crystal; symmetry; system; functional; remark; result; observed
rhombohedral yttrium orthoborate (YBO₃); R3̄c, rhombohedral; temperature: 300; Boltzmann equation in PET-MAD, on a structure that the potential relaxed and DFT didn't; -; "orientationally averaged κph at T = 300 K from the BTE with MLIP force constants 6.88 W m-1 K-1; BTE-calculated κ_latt in the direction of easiest heat flow at 300 K (ML interatomic potential) 7.31 W m-1 K-1; lowest principal lattice thermal conductivity (LTC) at 300 K from a phonon BTE calculation with a machine learning potential (MLP) 6.66 W m-1 K-1; max/min LTC anisotropy at 300 K (MLIP-BTE) 1.10; orientation-averaged phonon thermal conductivity at 300 K excluding phonon-isotope scattering (BTE with MLIP force constants) 6.96 W m-1 K-1; mean relative phonon linewidth at 300 K (BTE, machine-learning potential) 1.90 %"; -
trigonal vanadium(IV) oxide (VO₂); P3̄m1, trigonal; double counting: following, bands: r2scan, kelvin: 600, wavelength: 633; r²SCAN+DMFT at 600 K with no U on the anions, paramagnetic, from the conductivity under 0.5 eV; -; DMFT plasma energy from the partial conductivity sum rule with a cutoff of 0.5 eV 2.38 eV; -
cubic CdZr₃O; Pm3̄m, cubic; -; r²SCAN; -; volume 18 Å³ per atom; -
α-dibasic lead sulfate; -; -; r²SCAN; -; "mass density 7.50 g cm⁻³; decomposition energy (negative if stable) 7 meV per atom; cohesive energy of the solid 4.31 eV atom⁻¹"; density 7.63 g/cm³ (β, monoclinic, calculated from X-ray cell)
ZnSb2; I4122; -; Boltzmann equation in r²SCAN+rVV10; without scattering by electrons; "lattice thermal conductivity anisotropy ratio κ_max/κ_min at 300 K (BTE, r2SCAN) 1.36; minimum principal component of κph(300 K) from the BTE at the r²SCAN level 1.96 W m-1 K-1; average κL at 300 K (BTE, r2SCAN) 2.19 W m-1 K-1"; -
MoO2; I41/a; -; r²SCAN, from the optical spectrum; -; Drude plasma frequency 2.43 eV; -
cubic Os₂TiSc; Fm3̄m, cubic; -; GGA-PBEsol; -; magnetization M 0.0 Bohr magnetons per atom; -
hexagonal tungstia (WO₃); P6₃, hexagonal; -; r²SCAN; -; "modulus of elasticity in shear 49 GPa; elastic modulus (E) 111 GPa"; -
monoclinic Ca₅B₃O₉F(010); Cm, monoclinic; -; r²SCAN; -; surface formation energy 2.0 J m-2; -
rhombohedral Al₄AgSrSi₂; R3̄m, rhombohedral; spin-orbit: if heavy; r²SCAN; -; line resistivity at 8 nm linewidth and 300 K (square cross-section, r2SCAN with any spin-orbit coupling correction) 39.4 μΩ cm; -
monoclinic Nb₈Ca₇O₂₄; Pm, monoclinic; -; r²SCAN; -; formation energy per atom -3.1 eV atom⁻¹; -
AgAsO3; R-3; -; HSE06+D3; -; calculated electronic band gap 2.3 eV; -
trigonal Al₂KGeAs; P3̄m1, trigonal; -; HSE; -; calculated electronic band gap 0.7 eV; -
tetragonal VTaO₄; I4₁/a, tetragonal; temperature: 300; r²SCAN+U; -; "four-phonon scattering fraction for heat-carrying modes at 300 K from the Boltzmann transport equation with r2SCAN+U 10.3 %; MFP above which phonons contribute half of κL at 300 K from the Boltzmann transport equation with r²SCAN+U 23.6 nm"; -
tetragonal indium(II) oxide (InO); I4/mmm, tetragonal; -; perturbation theory (r²SCAN); -; electronic contribution to the dielectric constant as entered in AMSET 5.3; -
TiNb; Cmmm; (010) surface; r²SCAN; -; vacuum work function 4.0 eV; -
monoclinic PdFeP₆; C2/m, monoclinic; -; r²SCAN; -; "modulus of elasticity in shear 108 GPa; elastic modulus (E) 261 GPa"; -
rhombohedral Nb₄MgNa₂O₈; R3̄m, rhombohedral; -; HSE; -; calculated electronic band gap 2.1 eV; -
tetragonal NbZrN; P4/mmm, tetragonal; -; r²SCAN; -; "modulus of elasticity in shear 83 GPa; elastic modulus (E) 221 GPa"; -
Na2Ta4O11; R-3c; -; r²SCAN+U; -; bulk modulus 166 GPa; -
hexagonal AlInO₃; P6₃/mmc, hexagonal; -; r²SCAN with the gap of HSE06, with independent particles; -; "extinction coefficient k of the film at 193 nm 0.32; n_film(193 nm) 2.12"; -
LaAg2O4; C2/c; -; Meep, on r²SCAN with the gap of HSE06; -; "extinction ratio of the wire-grid polariser at a wavelength of 365 nm 12.1 dB; wire-grid polarizer transmittance at 365 nm 78 %"; -
monoclinic SnSr₃I₂; C2/m, monoclinic; -; r²SCAN+rVV10; -; "modulus of elasticity in shear 13 GPa; elastic modulus (E) 31 GPa"; -
monoclinic PtAg₂O₃(010); Cm, monoclinic; -; r²SCAN; -; surface formation energy 1.3 J m-2; -